Computed values

Calculations on SrCaAg$_{2}$ (Pmma, no. 51) with HSE06 yield a density of states within about 0.4 eV of the Fermi level of 0.475 states/eV per atom.